DFT results

| formula | system | method | remark | result |
|---|---|---|---|---|
| amorphous SnO2 network | one Ar atom, most favorable site in one cell, center to nearest glass atom 2.3 Å before insertion, shortest contact after insertion 2.60 Å for Ar–O, no thermal motion | r²SCAN+rVV10 | a learned potential made the glass | harmonic wavenumber of the guest with the glass held still (highest mode) 240 cm-1; harmonic wavenumber of the guest with the glass held still (2nd highest mode) 160 cm-1; harmonic wavenumber of the guest with the glass held still (3rd highest mode) 130 cm-1 |
| amorphous GeS2 network | one Cl2 molecule, most favorable site in one cell, center to nearest glass atom 3.49 Å before insertion, shortest contact after insertion 2.54 Å for Cl–S, no thermal motion | r²SCAN+rVV10 | a learned potential made the glass; for the intact gas, which may also react with the glass | harmonic wavenumber of the guest with the glass held still (highest mode) 280 cm-1; harmonic wavenumber of the guest with the glass held still (2nd highest mode) 160 cm-1; harmonic wavenumber of the guest with the glass held still (3rd highest mode) 140 cm-1; harmonic wavenumber of the guest with the glass held still (4th highest mode) 100 cm-1; harmonic wavenumber of the guest with the glass held still (5th highest mode) 70 cm-1; harmonic wavenumber of the guest with the glass held still (6th highest mode) 50 cm-1 |
| amorphous Na2Si2O5 network | one triplet O2 molecule, most favorable site in one cell, center to nearest glass atom 2.54 Å before insertion, shortest contact after insertion 2.42 Å for O–Na, no thermal motion | r²SCAN+rVV10 | a learned potential made the glass; the search can miss sites where the gas takes an electron or reacts | harmonic wavenumber of the guest with the glass held still (highest mode) 1570 cm-1; harmonic wavenumber of the guest with the glass held still (2nd highest mode) 200 cm-1; harmonic wavenumber of the guest with the glass held still (3rd highest mode) 170 cm-1; harmonic wavenumber of the guest with the glass held still (4th highest mode) 110 cm-1; harmonic wavenumber of the guest with the glass held still (5th highest mode) 90 cm-1; harmonic wavenumber of the guest with the glass held still (6th highest mode) 70 cm-1 |
| amorphous GeSe2 network | one N2 molecule, most favorable site in one cell, center to nearest glass atom 3.28 Å before insertion, shortest contact after insertion 3.33 Å for N–Se, no thermal motion | r²SCAN+rVV10 | a learned potential made the glass | harmonic wavenumber of the guest with the glass held still (highest mode) 2470 cm-1; harmonic wavenumber of the guest with the glass held still (2nd highest mode) 110 cm-1; harmonic wavenumber of the guest with the glass held still (3rd highest mode) 110 cm-1; harmonic wavenumber of the guest with the glass held still (4th highest mode) 100 cm-1; harmonic wavenumber of the guest with the glass held still (5th highest mode) 80 cm-1; harmonic wavenumber of the guest with the glass held still (6th highest mode) 50 cm-1 |